Calculated properties

| compound | space group | theory | computed excess of a free layer's least direct gap over its band gap [eV] | depth of a free layer's highest filled level below the vacuum's [eV] | step in the vacuum level across a free layer [eV] | computed excess of a free layer's band gap over the crystal's [eV] | net moment of a free layer [μB per nm²] |
|---|---|---|---|---|---|---|---|
| ScInTe3 | R3m | r²SCAN+rVV10 | 0.18 | 5.15 | 1.59 | -0.09 | 0 |